First-principles data

Y3MoO6 in R-3 was studied in Boltzmann equation in r2SCAN+U (remark: without scattering by spins), where its κ_lat anisotropy ratio (max/min) at 300 K from BTE calculations using r2SCAN with a Hubbard U correction equals 1.18, its minimum over directions of the lattice thermal conductivity κl at 300 K from Boltzmann transport using r2SCAN with a Hubbard U correction equals 13.85 W/mK and its directionally averaged κL at 300 K (BTE, r2SCAN+U) equals 15.53 W/mK.